Formula  Space group  Functional  Result
K3Ta2NbO9 (potassium tantalum niobium oxide)  P-3m1  GW (G₀W₀@HSE06)  calculated min. direct gap 3.734 eV
KYPo2  P63/mmc  r²SCAN  effective mass of electrons 0.51 m_e
SnTiHf2S4Se4  C2/m  r²SCAN+D3(BJ)  average DOS within approximately ±0.4 eV of the Fermi level 0.131 states/eV per atom; largest normal-mode wavenumber at the simulation cell's Brillouin-zone center 343.5 cm-1
Hg2OS  Cm  r²SCAN  heat of formation -0.2 eV per atom